First-principles data

amorphous SiO2 with 4.1 OH per nm², reaction O-H* + O-VCl3* → (O)2VCl2* + HCl (later ligand exchange; following O-H* + VCl4 → O-VCl3* + HCl; the grafted V is bonded to one O and one OH of the surface), 1.45 nm² cell by HSE06-D3(BJ)//r²SCAN+rVV10 with a ωB97M-V cluster correction (remark: r2SCAN+rVV10 missed its lab check on barriers; one patch of a glass that a learned potential made) → forward reaction barrier, Ea,fwd 0.97 eV, barrier for the back reaction of the adsorbed products 0.65 eV